Computed values

r2SCAN on r2SCAN+rVV10 geometries run on bare, unpassivated (100) MgO, surface Mg atom (bonded to 5 O, and to Br of the adsorbate; 0.1 Å above the adsorbate-free surface's top heavy atom) beside reacted HBr (split into Br (on Mg) and H (on O)), 0.71 nm⁻² coverage (remark: other products may be lower) finished: net Bader charge of the magnesium atom in the ground state = 1.68 e, q_Bader(Mg) with the core hole (hole charge included) = 2.23 e